Computed values

Compound, Space group, Functional, Remark, Result
Cd4SeTe3, "Pm, #6", HSE06, without LO-TO splitting, highest-frequency Γ mode without LO–TO splitting 170 cm^-1
Hf2ZrSnSe8 (hafnium zirconium tin selenide), "P3m1, #156", HISS+SOC, -, computed band gap 1.1 eV
Rh-Cd-In compound Rh2CdIn3, "Fmmm, #69", HSE06, without LO-TO splitting, highest-frequency Γ mode without LO–TO splitting 232 cm^-1
K4SSe, "R-3m, #166", PBEsol, -, computed direct band gap 2.218 eV